Computed values

Within r²SCAN shifted to the HSE06 gap, K2Hf2O5 [Pnna, #52] is found to have an index of refraction along a at a wavelength of 589 nm of 1.88, a refractive index for 589 nm light polarised parallel to the b-axis of 1.85 and a refractive index n in the crystallographic c direction at λ = 589 nm of 1.85.
C16H16N2O4S [P2_1, #4] was studied in r²SCAN+rVV10 shifted to the HSE06 gap, where its refractive index (589 nm, 39° from c) equals 1.73, its refractive index for 589 nm light polarised parallel to the b-axis equals 1.95 and its refractive index for 589 nm light polarised at an angle of 33° to the a-axis equals 1.98.
C15H15F3O [P2_1, #4] was studied in r²SCAN+rVV10 shifted to the HSE06 gap, where its refractive index for 589 nm light polarised at an angle of 18° to the a-axis equals 1.57, its refractive index for 589 nm light polarised parallel to the b-axis equals 1.72 and its refractive index (589 nm, 41° from c) equals 1.78.
FePdTeO6 [P42nm] was studied in r²SCAN+U shifted to the HSE06 gap, where its index of refraction at 589 nm for light polarized perpendicular to the c-axis equals 1.38 and its refractive index n in the crystallographic c direction at λ = 589 nm equals 2.71.
Ag2ZrSe3 [P1] was studied in r²SCAN shifted to the HSE06 gap, where its refractive index for 589 nm light polarised at an angle of 49° to the a-axis equals 4.09, its refractive index (589 nm, 44° from c) equals 4.19 and its refractive index n at 13° from [010] (λ = 589 nm) equals 4.51.
Within r²SCAN+rVV10 shifted to the HSE06 gap, C17H12BrNO [P-1] is found to have a n(589 nm, E nearly ⊥ ac) of 1.63, a refractive index for 589 nm light polarised at an angle of 16° to the a-axis of 1.95 and a refractive index (589 nm, 19° from c) of 2.37.
Zr3O3N2 [Cm, #8] was studied in r²SCAN shifted to the HSE06 gap, where its refractive index (589 nm, 39° from c) equals 2.29, its refractive index for 589 nm light polarised parallel to the b-axis equals 2.34 and its refractive index for 589 nm light polarised at an angle of 39° to the a-axis equals 2.35.
C6H6BBrO2 [P-1, #2] was studied in r²SCAN+rVV10 shifted to the HSE06 gap, where its refractive index for 589 nm light polarised at an angle of 47° to the a-axis equals 1.55, its refractive index (589 nm, 40° from c) equals 1.89 and its refractive index n at 45° from [010] (λ = 589 nm) equals 1.99.
Within r²SCAN+rVV10 shifted to the HSE06 gap, ordered CaTe0.5Se0.5 [P4/mmm, #123] is found to have an index of refraction at 589 nm for light polarized perpendicular to the c-axis of 2.50 and a refractive index n in the crystallographic c direction at λ = 589 nm of 2.48.
Within r²SCAN+rVV10 shifted to the HSE06 gap, C13H15BrF4N2 [Cc] is found to have a refractive index for 589 nm light polarised parallel to the b-axis of 1.65, a refractive index for 589 nm light polarised at an angle of 33° to the a-axis of 1.74 and a refractive index (589 nm, 11° from c) of 1.78.
Within r²SCAN+rVV10 shifted to the HSE06 gap, Cs2PtBr2Cl4 [I4/mmm, #139] is found to have an index of refraction at 589 nm for light polarized perpendicular to the c-axis of 2.00 and a refractive index n in the crystallographic c direction at λ = 589 nm of 2.16.
Within r²SCAN+U shifted to the HSE06 gap, CoSn(SO4)2 [P-1] is found to have a refractive index for 589 nm light polarised at an angle of 10° to the a-axis of 1.80, a n(589 nm, E nearly ⊥ ac) of 1.81 and a refractive index (589 nm, 14° from c) of 1.83.
BiMg2ScO6 [R3, #146] was studied in r²SCAN shifted to the HSE06 gap, where its index of refraction at 589 nm for light polarized perpendicular to the c-axis equals 2.12 and its refractive index n in the crystallographic c direction at λ = 589 nm equals 2.07.
Within r²SCAN+rVV10 shifted to the HSE06 gap, LiRaSb [P6_3/mmc, #194] is found to have an index of refraction at 589 nm for light polarized perpendicular to the c-axis of 3.97 and a refractive index n in the crystallographic c direction at λ = 589 nm of 3.72.
ZnBr2·2H2O [Immm, #71] was studied in r²SCAN+rVV10 shifted to the HSE06 gap, where its index of refraction along a at a wavelength of 589 nm equals 1.72, its refractive index for 589 nm light polarised parallel to the b-axis equals 1.74 and its refractive index n in the crystallographic c direction at λ = 589 nm equals 1.72.
ordered Cs1.5K0.5AgH3 [P-3m1, #164] was studied in r²SCAN+rVV10 shifted to the HSE06 gap, where its index of refraction at 589 nm for light polarized perpendicular to the c-axis equals 1.88 and its refractive index n in the crystallographic c direction at λ = 589 nm equals 1.85.
C24H34N2O10 [P-1, #2] was studied in r²SCAN+rVV10 shifted to the HSE06 gap, where its refractive index for 589 nm light polarised at an angle of 14° to the a-axis equals 1.57, its refractive index (589 nm, 47° from c) equals 1.74 and its refractive index n at 30° from [010] (λ = 589 nm) equals 1.79.
TlPaNpO6 [Imma] was studied in r²SCAN shifted to the HSE06 gap, where its index of refraction along a at a wavelength of 589 nm equals 2.10, its refractive index for 589 nm light polarised parallel to the b-axis equals 2.06 and its refractive index n in the crystallographic c direction at λ = 589 nm equals 2.10.
TbSeBr [Pmmn, #59] was studied in r²SCAN+rVV10 shifted to the HSE06 gap, where its index of refraction along a at a wavelength of 589 nm equals 2.34, its refractive index for 589 nm light polarised parallel to the b-axis equals 2.49 and its refractive index n in the crystallographic c direction at λ = 589 nm equals 2.22.
YHIBr [R3m] was studied in r²SCAN+rVV10 shifted to the HSE06 gap, where its index of refraction at 589 nm for light polarized perpendicular to the c-axis equals 2.31 and its refractive index n in the crystallographic c direction at λ = 589 nm equals 2.25.
K3AgH4 [Imm2, #44] was studied in r²SCAN shifted to the HSE06 gap, where its index of refraction along a at a wavelength of 589 nm equals 2.00, its refractive index for 589 nm light polarised parallel to the b-axis equals 1.92 and its refractive index n in the crystallographic c direction at λ = 589 nm equals 1.98.
Within r²SCAN+rVV10 shifted to the HSE06 gap, C10H12Cl2CuN4O2 [P-1] is found to have a refractive index for 589 nm light polarised at an angle of 38° to the a-axis of 1.64, a refractive index n at 25° from [010] (λ = 589 nm) of 2.02 and a refractive index (589 nm, 33° from c) of 2.45.
Within r²SCAN+U shifted to the HSE06 gap, Mn5VO8 [C2/m, #12] is found to have a refractive index for 589 nm light polarised at an angle of 19° to the a-axis of 2.25, a refractive index (589 nm, 28° from c) of 2.27 and a refractive index for 589 nm light polarised parallel to the b-axis of 2.28.
In2GaAs3 [I-4m2, #119] was studied in r²SCAN+rVV10 shifted to the HSE06 gap, where its index of refraction at 589 nm for light polarized perpendicular to the c-axis equals 3.91 and its refractive index n in the crystallographic c direction at λ = 589 nm equals 3.92.
Within r²SCAN shifted to the HSE06 gap, MgGaRhO4 [P4_122, #91] is found to have an index of refraction at 589 nm for light polarized perpendicular to the c-axis of 2.10 and a refractive index n in the crystallographic c direction at λ = 589 nm of 2.11.
RbLiPaCl6 [P-31c, #163] was studied in r²SCAN+rVV10 shifted to the HSE06 gap, where its index of refraction at 589 nm for light polarized perpendicular to the c-axis equals 1.64 and its refractive index n in the crystallographic c direction at λ = 589 nm equals 1.63.
SbPS [P1, #1] was studied in r²SCAN+rVV10 shifted to the HSE06 gap, where its refractive index for 589 nm light polarised at an angle of 34° to the a-axis equals 3.62, its refractive index (589 nm, 37° from c) equals 3.78 and its refractive index n at 4° from [010] (λ = 589 nm) equals 4.56.
Hg2CrPaO6 [R-3, #148] was studied in r²SCAN+U shifted to the HSE06 gap, where its index of refraction at 589 nm for light polarized perpendicular to the c-axis equals 2.46 and its refractive index n in the crystallographic c direction at λ = 589 nm equals 2.31.
Within r²SCAN shifted to the HSE06 gap, Pb(SH)2 [Pm, #6] is found to have a RI (λ = 589 nm, ⊥ ab plane) of 2.50, a refractive index for 589 nm light polarised parallel to the b-axis of 2.94 and an index of refraction along a at a wavelength of 589 nm of 3.05.
SrLaAgTe3 [Cmcm, #63] was studied in r²SCAN+rVV10 shifted to the HSE06 gap, where its index of refraction along a at a wavelength of 589 nm equals 3.22, its refractive index for 589 nm light polarised parallel to the b-axis equals 3.30 and its refractive index n in the crystallographic c direction at λ = 589 nm equals 3.18.
Within r²SCAN+rVV10 shifted to the HSE06 gap, K2NpS3 [C2/m, #12] is found to have a RI (λ = 589 nm, ⊥ ab plane) of 2.11, a refractive index for 589 nm light polarised parallel to the b-axis of 2.29 and an index of refraction along a at a wavelength of 589 nm of 2.37.
CsLuCr2O8 [P-3m1, #164] was studied in r²SCAN shifted to the HSE06 gap, where its index of refraction at 589 nm for light polarized perpendicular to the c-axis equals 1.96 and its refractive index n in the crystallographic c direction at λ = 589 nm equals 1.97.